DFT results

Formula & Space group & Case & Theory & Surface energy σ [J/m^2] \\
\hline
LiGaAl2O5 & Ima2 & (001) surface & r²SCAN & 1.04 \\
monoclinic Ba4PdAs2 (111) surface & Cc & - & r2SCAN+rVV10 & 0.66 \\
NaCaTi2W2Co4GeAs5 & Pm & (001) surface, no spin & r²SCAN & 0.86 \\
trigonal CaZn2OS2 (11-20) surface & P3m1 & - & r²SCAN & 0.70 \\